First-principles data

formula & space group & theory & result & expt. \\
\hline
Mn3(PO4)2 & Cmce & r2SCAN+U & density 4.14 g/cm³ & Mn3(PO4)2 (phase not stated): density 3.798 g/cm³ (X-ray cell) \\
Ca(O2)2 & P42/n & r²SCAN & density 2.55 g/cm³; cohesive energy 3.85 eV/atom & - \\
trigonal CaZn2N2 & No. 164 & r²SCAN & density 5.39 g/cm³; energy above competing phases -95 meV/atom; cohesive energy 3.47 eV/atom & - \\
hexagonal YCuSi & No. 194 & r²SCAN & density 5.37 g/cm³; energy above competing phases -66 meV/atom; cohesive energy 4.96 eV/atom; states at Fermi level 0.41 per eV per atom & - \\